Simulation summary

## ordered NiZr0.5Ti0.5 (C2/m), at 7.5 GPa
DFT-r2SCAN results
distance from Zr to its farthest first-shell neighbor: 2.658 Å
relative change in volume ΔV/V_0: -4.405 %

## HfZrB (P2/m), -0.8% biaxial strain in the (001) plane
DFT-r2SCAN results
distance from Zr to its farthest first-shell neighbor: 3.273 Å
out-of-plane strain normal to (001): 0.445 %

## Hf2ZrCo (Cmc2_1)
DFT-r2SCAN results
distance from Zr to its farthest first-shell neighbor: 2.555 Å

## C49 zirconium disilicide, +1.5% uniaxial strain along [100]
DFT-r2SCAN results
distance from Zr to its farthest first-shell neighbor: 2.994 Å
average lateral strain: -0.396 %

## Zr5Tl (Cmmm), +2.4% biaxial strain in the (010) plane
DFT-r2SCAN results
distance from Zr to its farthest first-shell neighbor: 3.222 Å
out-of-plane strain normal to (010): -3.277 %

## Zr2TiBi (Cmcm)
DFT-PBEsol results
distance from Zr to its farthest first-shell neighbor: 3.424 Å

## ZrTi2MoZn2 (Cmmm), +3% uniaxial strain along [001]
DFT-r2SCAN results
distance from Zr to its farthest first-shell neighbor: 3.396 Å
average lateral strain: -1.262 %

## Zr8Co3Cu (C222)
DFT-r2SCAN results
distance from Zr to its farthest first-shell neighbor: 3.495 Å

## Zr8Co2N (C2/m), -1.2% uniaxial strain along [010]
DFT-r2SCAN results
distance from Zr to its farthest first-shell neighbor: 2.598 Å
average lateral strain: 0.370 %

## zirconium trisulphide (P2_1/m), -1.5% uniaxial strain along [001]
HSE06+D3 results
distance from Zr to its farthest first-shell neighbor: 2.714 Å
average lateral strain: 0.122 %

## ZrMoSi (Pnma), +1% biaxial strain in the (100) plane
DFT-r2SCAN results
distance from Zr to its farthest first-shell neighbor: 3.116 Å
out-of-plane strain normal to (100): -0.824 %